First-principles data

compound  space group  case  method  remark  result
two-atom system of uncharged Ge and Kr in free space  -  lowest electronic state found, classical scattering, repulsive part of the potential, vs. center-of-mass energy  scalar-relativistic Hartree-Fock  not checked against measurements  momentum-transfer cross section (at 100 eV) 4.39 Å²; momentum-transfer cross section (at 300 eV) 2.60 Å²; momentum-transfer cross section (at 1000 eV) 1.41 Å²; momentum-transfer cross section (at 3000 eV) 0.738 Å²
4H-SiC(0001), with one H on each top Si atom, after adsorbing 1.0 HCl per nm²  -  reaction HCl(g) → HCl(surface, split or whole), 0.98 nm² slab cell  HSE06//r²SCAN+rVV10  r2SCAN+rVV10 missed its lab check on metals; a rebuilt layer, which a real surface needn't reach; on the hexagonally stacked one of this polytype's two terraces  mean reaction energy (from zero up to this coverage) 0.65 eV
gaseous SnCl2(OMe)  -  name: dichloro(methoxo)tin  binary-encounter-Bethe (BEB) theory on Hartree-Fock orbitals with an ωB97M-V threshold  not checked against measurements  total electron-impact ionization cross section at 10 eV 0.0690 Å²; total electron-impact ionization cross section at 12 eV 0.263 Å²; total electron-impact ionization cross section at 15 eV 1.58 Å²; total electron-impact ionization cross section at 20 eV 4.69 Å²; total electron-impact ionization cross section at 30 eV 9.11 Å²; total electron-impact ionization cross section at 50 eV 12.8 Å²
non-crystalline Al2O3 with 7.2 surface OH groups per square nanometer  -  inhibitor layer of methanesulfonic acid (bound by MeSO3H + OH* → CH3SO3* + H2O), lateral cell area 1.11 nm², 0.9 molecules per square nanometre  r²SCAN+rVV10  one patch of a glass that a learned potential made; the slab has a lower form  highest occupied level of the slab (relative to vacuum) -6.41 eV; lowest unoccupied level of the slab (relative to vacuum) -1.79 eV
SiOCH model surface of methylated a-SiO2 (2.8 Si-CH3/nm², 1.4 OH/nm²)  -  (tert-butylimido)tris(dimethylamido)tantalum adsorbed on a full inhibitor layer of (dimethylamino)trimethylsilane (bound by SiMe3(NMe2) + H* → SiC3H9* + C2H7N; 0.7 per nm²), in-plane cell area 1.45 nm²  ωB97M-V//r²SCAN+rVV10  not checked against measurements; one patch of a glass that a learned potential made; the slab may have a lower form  molecular adsorption energy (negative if bound) -1.07 eV
gas-phase dissociation SiCl2(OtBu) → SiCl(OtBu) + Cl  -  -  B2GP-PLYP-D3(BJ)//ωB97X-D3(BJ)  not checked against measurements  bond dissociation energy at 0 K 2.73 eV
N_O in amorphous In-Ga-Zn-O (In:Ga:Zn = 3:1:1)  -  original O-site coordination: 1 Ga + 3 In at 2.00, 2.19, 2.32 and 2.34 Å, respectively  DD-PBE0  a learned potential made the glass; not checked against measurements, and a related check on crystals missed; one site in one model  reaction energy of filling the O vacancy (negative if favourable) (from ½N2, charge 0 when empty and -1 when filled, Fermi level at the conduction band minimum) -0.47 eV; reaction energy of filling the O vacancy (negative if favourable) (from ½N2, charge +2 when empty and -1 when filled, Fermi level at the conduction band minimum) -0.38 eV
reaction 3 Mo(PF3)6(g) + 1/2 Si2H6(g) → Mo3Si(s) + 18 PF3(g) + 3/2 H2(g)  -  -  optB88-vdW//rev-vdW-DF2  this method missed its lab check, putting depositions too far uphill  electronic reaction energy 8.21 eV; reaction free energy with each gas at 1 bar (200 °C) -5.46 eV; reaction free energy with each gas at 1 bar (300 °C) -8.03 eV; reaction free energy with each gas at 1 bar (400 °C) -10.55 eV
diamond cubic Si  Fd-3m  C on Si's site next to interstitial N, charge +1, Cs symmetry, local vibrational mode: the 2nd highest of 5  HSE06 at r²SCAN's lattice  -  harmonic wavenumber (64-site cell, one k-point) 763 cm-1
Ru  P63/mmc  free-standing 1.07 nm thick (0001) film, 5 atomic layers, with 7.9 H atoms/nm² adsorbed in an ordered layer on the top face  r²SCAN  -  relaxed interlayer spacing (layers 1 and 2 from the top) 2.085 Å; relaxed interlayer spacing (layers 2 and 3 from the top) 2.142 Å; relaxed interlayer spacing (layers 3 and 4 from the top) 2.153 Å
Co (cobalt)  P6_3/mmc, hexagonal  compressed along the [0001] axis, cell otherwise free to relax  GGA-PBEsol  -  transverse strain (perpendicular to the load and to [2-1-10], at 12% compressive strain) 4.2 %; transverse strain (perpendicular to the load and to [2-1-10], at 14% compressive strain) 5.4 %; transverse strain (perpendicular to the load and to [2-1-10], at 16% compressive strain) 7.1 %; transverse strain (perpendicular to the load and to [2-1-10], at 17% compressive strain) 8.1 %; transverse strain (perpendicular to the load and to [2-1-10], at 18% compressive strain) 9.4 %
the aqueous cleavage of the Ge-S bond of GeH2(OH)-SGeH3 (a cluster model of GeS2) by HBr  -  3 further explicit waters, etchant at 1 mol/L, its parts already together, direct path with no adduct  ωB97M-V/C-PCM//B3LYP-D4  this method missed its lab check  Gibbs energy of the reactant complex relative to the separated reactants (25 °C) 9.1 kJ/mol; Gibbs energy of the transition state relative to the separated reactants (Ge-Br forms, Ge-S breaks and H transfer, 25 °C) 75.6 kJ/mol; Gibbs energy of the product complex relative to the separated reactants (25 °C) 35.8 kJ/mol
adatom of hafnium on the CrB-type HfAl(001) surface terminated by both Al and Hf atoms  -  bulk-terminated surface  r²SCAN  this method missed its lab check on pure metals' adatoms; its lowest form is Hf on Al's site plus Al adatom; a lower path may exist; uses lower magnetic states in which it wasn't relaxed; this ideal face wouldn't be stable in equilibrium  migration barrier (across [100]) 2.44 eV; migration barrier counted from the lowest metastable state on its path (across [100]) 1.89 eV; saddle-point energy relative to the unreconstructed defect (across [100]) 1.16 eV
gas-phase reaction Zr(OiPr)4 → Zr(OH)(OiPr)3 + propene  -  -  transition-state theory on ωB97M(2)//PBE0-D3(BJ)  not checked against measurements  log10 of the high-pressure rate constant in s⁻¹ (200 °C) -16.4; log10 of the high-pressure rate constant in s⁻¹ (300 °C) -11.2; log10 of the high-pressure rate constant in s⁻¹ (400 °C) -7.4
amorphous InGaZnO4 of low density (5.24 g/cm³)  -  In atom (bonded to 4 O; to 5 O without the defect; 2.23 Å from the defect) at an O vacancy (charge +2; the missing O was bonded to 1 In and 3 Zn; nearest metals In at 2.2 Å, Zn at 2.3 Å, Zn at 2.4 Å, Zn at 2.5 Å and Ga at 3.6 Å)  r²SCAN  such values missed their lab check, which had only other elements; a learned potential made the glass; includes a lasting rearrangement of the glass  quadrupole coupling C_Q of ¹¹⁵In 176 MHz; field-gradient asymmetry η 0.52
conversion of cyclo[CH(SiH)CHCHCHCH]* to cyclo[CH(Si)CHCHCHCH]* + H* over Si-terminated t-MoSi2(112) (t = tetragonal)  -  -  harmonic transition-state theory on r²SCAN+rVV10//rev-vdW-DF2  the same calculation in rev-vdW-DF2 missed its lab check on barriers; the surface itself rearranges; the barrier may be too low, as DFT didn't follow the whole path  log10 of the forward rate constant in s⁻¹ (200 °C) 6.2; log10 of the forward rate constant in s⁻¹ (300 °C) 7.6; log10 of the forward rate constant in s⁻¹ (400 °C) 8.6; log10 of the backward rate constant in s⁻¹ (300 °C, per site at unit coverages) 5.1
Nb (niobium metal)  Im-3m, cubic  isolated 2.99 nm thick (100) slab, 18 atomic layers thick, [001] transport at 300 K, states projected onto atom-centered spheres  r²SCAN  -  share of the ballistic conductance (layer 1 from the top) 4.3 %; share of the ballistic conductance (layer 2 from the top) 3.4 %; share of the ballistic conductance (layer 3 from the top) 4.6 %; share of the ballistic conductance (layer 4 from the top) 5.9 %; share of the ballistic conductance (layer 5 from the top) 5.9 %; share of the ballistic conductance (layer 6 from the top) 6.4 %
Ta3N5 (tantalum(V) nitride)  Cmcm, orthorhombic  P substitutional on N, Wyckoff position 8f, coordinated by 4 Ta at 2.12 Å on average  HSE  a further charge may be stable  highest stable charge 6 e; lowest stable charge 0.00 e
TiSi2 (titanium disilicide)  Fddd, orthorhombic  migration of the F interstitial, at the highest-energy saddle point for 3D diffusion, F coordinated by 1 Si and 1 Ti  r²SCAN  -  Bader charge of F -0.96 e; Bader volume of F 9.0 Å³
gas-phase dissociative electron attachment e⁻ + Nb(NtBu)H2 → NbH2 + NtBu⁻  -  -  ωB97M-V//ωB97X-D3(BJ)  not checked against measurements; unsure, as CCSD(T) disagrees  thermochemical threshold energy at 0 K 5.25 eV
two-atom system of uncharged Cu and Ir in free space  -  lowest-energy electronic solution found, head-on encounter, energy as E_CM  scalar-relativistic PBE0  not checked against measurements; lacks spin-orbit coupling, which matters here  distance of closest approach (at 1 eV) 1.813 Å; distance of closest approach (at 3 eV) 1.724 Å; distance of closest approach (at 10 eV) 1.552 Å; distance of closest approach (at 30 eV) 1.338 Å; distance of closest approach (at 100 eV) 1.090 Å
wurtzite Al0.75Sc0.25N with In on 4.17% of the cation sites  -  stress-free, one quasi-random Al34Sc12In2N48 cell  r²SCAN+rVV10  -  density 3.575 g/cm³; effective polar phonon frequency (perpendicular to c) 616 cm-1; effective polar phonon frequency (along c) 514 cm-1
[Ba(HPO4)(H2O)8] species in an aqueous medium  -  capped square antiprismatic, singlet, ligand bound by 1 phosphoryl O, protonated at phosphoryl O; ligand, in any protonation state: phosphate  ωB97M-V/SMD//B3LYP-D4 with no outer waters  -  Wiberg bond order from Ba to the ligand's phosphoryl O 0.04; lowest Wiberg bond order from Ba to water 0.03; highest Wiberg bond order from Ba to water 0.04
gaseous CHI  -  name: iodomethylene  ωB97M-V//ωB97X-D3(BJ)  not checked against measurements; a ground state's spin is unsure  vertical electron affinity 1.44 eV; adiabatic electron affinity 1.69 eV